Computed values

Q: What does HSE06 give for a Mn substitutional on Nb (Mn_Nb) in NbGe2 (P3_212) (site fraction 1/9) (remark: doubtful)?
A: The net spin moment of the cell is 3.828 μB.

Task: estimate the GAM result for a neutral Cd vacancy (site 4 of 4) in MgCd4Hg3S8 (P3m1) (48-atom cell) (remark: doubtful: the moment doesn't fit the electron count, so bands are partly filled on this k-mesh).
Answer: net spin moment of the cell 1.514 μB and largest spin moment on one atom 0.265 μB

Q: What does r2SCAN give for a neutral native N interstitial (N_i) in HgZnC4N4Se4 (P1) (28-atom host supercell) (remark: doubtful: it relaxed to a cell whose proportions differ from the given one's by over 8%)?
A: The net spin moment of the cell is 1 μB and the largest spin moment on one atom is 0.230 μB.

Q: What does vdW-DF-cx give for Sb substituting for S in AgCuHgSiS4 (I-4) (1 in 16) (remark: doubtful)?
A: The net spin moment of the cell is 0.331 μB and the largest spin moment on one atom is 0.109 μB.